gaseous Co(CO)2(NO)(PH3), name: dicarbonyl(nitrosyl)(phosphine)cobalt | CCSD(T)//ωB97X-D3(BJ) (remark: not checked against measurements) | IE_v: 7.90 eV | EA (adiabatic): 0.72 eV | first VDE of the corresponding monoanion: 1.46 eV